Ga0.35In0.65TaO4 (space group P2/c, No. 13), randomly substituted solid solution / DFT-HSE06 / conduction band edge near k = (0.29, 0.49, 0.35) relative to the VBM: 5.51 eV / gap from the valence-band maximum to the conduction-band edge at zone-boundary k = (0, 0.5, 0): 5.60 eV / bandgap to the zone-center conduction band edge: 5.70 eV
delafossite CuO2Y (space group R-3m, No. 166), Cu self-interstitial / DD-RSH-CAM / E(+/0) - E_VBM: 3.36 eV / E_CBM - E(+/0): 1.64 eV / E(0/−) - E_VBM: 4.23 eV / E_CBM - E(0/−): 0.76 eV
zinc oxide, substitutional Y impurity at the Zn site / DFT-HSE06 (remark: further charges may be stable) / E_CBM - E(+/0): 0.03 eV
monocalcium aluminate (space group P21/m, No. 11), substitutional Mg impurity at the Al site, site 2e at 0.35 0.25 0.87 / r2SCAN with HSE06 band edges (remark: further charges may be stable) / zero-phonon line energy E_ZPL for capture of an electron by the defect with charge 0: 5.38 eV / Franck–Condon shift for electron capture at charge 0: 1.39 eV / ⟨ħω⟩ (e⁻ capture, initial q = 0): 76 meV / lower bound on the electron–phonon coupling strength (Huang–Rhys S) for electron capture at defect charge 0: 18.2 / classical CC-diagram barrier to nonradiative electron trapping by a defect of charge 0: 2.87 eV / peak photon energy emitted if electron capture by the 0 charge state is radiative: 3.99 eV
barium hexafluorogermanate (space group R-3m, No. 166), substitutional Cr impurity at the Ge site / r2SCAN with HSE06 band edges (remark: Its formation energy is below zero at every Fermi level, so either the crystal takes up this defect in bulk, or a competing phase that would limit it isn't listed) / full width at half maximum of the emission band at 300 K for electron capture at charge 0: 0.78 eV
BaNaO9P3 (space group P212121, No. 19), substitutional Cl impurity at the O site, site 4a at 0.01 0.06 0.93, in the growth that favours it most / r2SCAN with HSE06 band edges / formation energy for EF in the middle of the band gap: 1.75 eV
chalcopyrite As2GaIn, substitutional Mg impurity at the Ga site / DFT-HSE06 / E(0/−) - E_VBM: 0.02 eV / E_CBM - E(0/−): 0.84 eV
AgVO3·H2O (space group Pnma, No. 62), Ag self-interstitial, in the growth that favours it most / r2SCAN+rVV10 with HSE06 band edges (remark: further charges may be stable) / formation energy for EF in the middle of the band gap: 0.34 eV
CoPSe (space group Pbca), interstitial H, in the growth that favours it most / r2SCAN with HSE06 band edges / formation energy for EF in the middle of the band gap: 1.68 eV
As2MgO8Zn2 (space group P21/c, No. 14), substitutional Al impurity at the Mg site, in the growth that favours it most / r2SCAN with HSE06 band edges (remark: further charges may be stable) / formation energy in the +1 charge state with the Fermi level at the valence band maximum: -2.25 eV / formation energy in the -1 charge state with the Fermi level at the valence band maximum: 6.68 eV
Sc2Te3 (space group Fddd), Al on Sc's site, site 16g at 0.12 0.12 0.04, in the growth that favours it most / r2SCAN+rVV10 with HSE06 band edges / formation energy for EF in the middle of the band gap: 0.51 eV
Bi2O6PdZr (space group C2, No. 5), substitutional Pb impurity at the Bi site, in the growth that favours it most / r2SCAN with HSE06 band edges (remark: further charges may be stable) / formation energy in the -1 charge state with the Fermi level at the valence band maximum: 1.29 eV
α-quartz germania (space group P3121, No. 152), substitutional F impurity at the O site next to interstitial H / DFT-HSE06 / pairing energy (> 0 is attractive) for (F_O-H_i)^•• from F_O^• + H_i^•: -0.39 eV / pairing energy (> 0 is attractive) for (F_O-H_i)^× from F_O′ + H_i^•: 1.21 eV
BFMg2O3(210) surface (space group Pnma, No. 62), terminated by O2F over O, from the bulk band edges / DFT-HSE06 / IP: 7.33 eV
TaVO5 (space group Pnma) / DFT-r2SCAN / formation energy per atom: -2.83 eV atom⁻¹
CuHfScSe4 (space group Imma, No. 74), substitutional N impurity at the Se site, site 8h at 0 0.01 0.25 / DFT-HSE06 / E(0/−) - E_VBM: 0.00 eV / E_CBM - E(0/−): 0.59 eV
HZO (space group Pc, No. 7), substitutional La impurity at the Zr site next to a substitutional W impurity at the Hf site, an ordered alloy / DFT-HSE06 / pairing energy (> 0 is attractive) for (La_Zr-W_Hf)^•• from La_Zr^× + W_Hf^••: 0.30 eV / pairing energy (> 0 is attractive) for (La_Zr-W_Hf)^• from La_Zr′ + W_Hf^••: 0.62 eV / pairing energy (> 0 is attractive) for (La_Zr-W_Hf)^× from La_Zr′ + W_Hf^•: 0.49 eV / pairing energy (> 0 is attractive) for (La_Zr-W_Hf)′ from La_Zr′ + W_Hf^×: 0.18 eV / pairing energy (> 0 is attractive) for (La_Zr-W_Hf)′′ from La_Zr′ + W_Hf′: 0.02 eV / pairing energy (> 0 is attractive) for (La_Zr-W_Hf)′′′ from La_Zr′ + W_Hf′′: 0.11 eV
GeO8P2Pb(100) surface (space group C2/c, No. 15), terminated by a half-occupied layer of Pb over O / DFT-r2SCAN / Δz of surface Pb (positive away from the slab center): -0.38 Å
lithium niobite (space group R3m, No. 160), interstitial H / r2SCAN with HSE06 band edges / number of unpaired spins in charge state +1: 0.00 / number of unpaired spins in charge state 0: 1 / number of unpaired spins in charge state -1: 0.00
MoO12Y6 (space group R-3, No. 148), Y self-interstitial / r2SCAN with HSE06 band edges (remark: further charges may be stable) / number of unpaired spins in charge state +3: 0.00 / number of unpaired spins in charge state +2: 1 / number of unpaired spins in charge state +1: 0.00
cubic barium stannate (space group Pm-3m, No. 221), Sn self-interstitial / DD-RSH-CAM (remark: further charges may be stable) / zero-phonon line (ZPL) for hole capture at q = +3: 2.50 eV / lattice relaxation energy for hole capture by the +3 charge state: 1.24 eV / mean phonon energy ħω for hole capture at q = +3: 56 meV / classical activation barrier to radiationless hole capture at a centre of charge +3: 0.32 eV / free-to-bound emission peak (radiative hole capture, initial q = +3): 1.26 eV / emission linewidth at 300 K for hole capture by the +3 charge state: 0.69 eV
F4PdSr(100) surface (space group I4/mcm, No. 140), terminated by 2 F over SrPd, from the bulk band edges / DFT-r2SCAN / IP: 6.54 eV
GaAl3N4 (space group Pm), N vacancy, site 1a at 0.88 0 0.34 / DD-RSH-CAM (remark: further charges may be stable) / E(0/−) - E_VBM: 5.00 eV / E_CBM - E(0/−): 0.70 eV
RuSi0.733Hf0.267 (space group Pm-3m, No. 221), randomly substituted solid solution / DFT-r2SCAN / mean nearest-neighbor Ru–Si bond distance: 2.58 Å / mean nearest-neighbor Ru–Hf bond distance: 2.67 Å